NbSn4 in I-42m; DFT (r2SCAN); formation energy: 0.08 eV/atom
BaSrScFeO₆ in No. 216, with the lattice vectors of BaSrLaFeO₆; TM; maximum local spin moment: 2.426 μB
SbP5 in Cm, -4.5% biaxial strain in the (001) plane; r²SCAN+rVV10; density of states within about 0.2 eV of the Fermi energy: 0.186 states/eV per atom
MoWRu2Co4 in Amm2; DFT-PBEsol; ρ: 12.30 g/cm^3; avg. NN distance r_NN: 2.526 Å; a: 4.124 Å; unit-cell edge length b: 5.224 Å; lattice parameter c: 8.994 Å; mean distance between the ruthenium site and the 12 closest atoms: 2.582 Å